First-principles data

Compound, System, Method, Remark, Result
gas-phase reaction WCl2 → WCl + Cl, -, CCSD(T)//PBE0-D3(BJ), a ground state's spin is unsure, ΔH_diss(298 K) of the bond 433.4 kJ mol⁻¹
gas-phase reaction SnH2(PH3) → SnH2 + PH3, -, r2SCAN-D4//PBE0-D3(BJ), not checked against measurements, ΔH_diss(298 K) of the bond 75.3 kJ mol⁻¹
the gas-phase reaction WCl2(OiPr)4 → WCl2(OiPr)3 + OiPr, -, ωB97M(2)//PBE0-D3(BJ), not checked against measurements, ΔH_diss(298 K) of the bond 338.0 kJ mol⁻¹
gas-phase reaction SnMe3Br → SnMe3 + Br, -, CCSD(T)//PBE0-D3(BJ), -, ΔH_diss(298 K) of the bond 360.9 kJ mol⁻¹
gas-phase reaction Si(CH2SiMe3)(NMe2)3 → Si(NMe2)3 + CH2SiMe3, -, PBE0-D3(BJ), -, "ΔH_diss(298 K) of the bond 373.8 kJ mol⁻¹; reaction entropy ΔSr (298 K, 1 bar) 239 J/(mol K)"
gas-phase reaction Si(OEt)4 → Si(OEt)3 + OEt, -, ωB97M(2)//PBE0-D3(BJ), not checked against measurements, ΔH_diss(298 K) of the bond 521.7 kJ mol⁻¹
the gas-phase reaction IrCp(cod) → Ir(cod) + Cp, "cod: 1,5-cyclooctadiene", r2SCAN-D4//PBE0-D3(BJ), not checked against measurements, ΔH_diss(298 K) of the bond 451.7 kJ mol⁻¹
the gas-phase reaction InMe(NMe2)2 → InMe(NMe2) + NMe2, -, PBE0-D3(BJ), not checked against measurements, "ΔH_diss(298 K) of the bond 226.5 kJ mol⁻¹; reaction entropy ΔSr (298 K, 1 bar) 179 J/(mol K)"
gas-phase reaction Ta(OMe)5 → Ta(OMe)4 + OMe, -, ωB97M(2)//PBE0-D3(BJ), not checked against measurements, ΔH_diss(298 K) of the bond 433.9 kJ mol⁻¹
the gas-phase reaction SiCl4(thf) → SiCl4 + THF, thf: tetrahydrofuran, r2SCAN-D4//PBE0-D3(BJ), not checked against measurements; a ligand is only loosely held, ΔH_diss(298 K) of the bond 13.4 kJ mol⁻¹
the gas-phase reaction ReCp(C2H4)(CO)2 → ReCp(CO)2 + C2H4, -, ωB97M-V//PBE0-D3(BJ), not checked against measurements, ΔH_diss(298 K) of the bond 218.3 kJ mol⁻¹; ΔG_rxn at 298 K and 1 bar 168 kJ mol⁻¹; ΔG_rxn at 500 K and 1 bar 133 kJ mol⁻¹; ΔG_rxn at 700 K and 1 bar 100 kJ mol⁻¹
gas-phase reaction SiMe3(Me-amd) → SiMe2(Me-amd) + Me, "Me-amd: N,N'-dimethylacetamidinato", CCSD(T)//PBE0-D3(BJ), -, ΔH_diss(298 K) of the bond 350.4 kJ mol⁻¹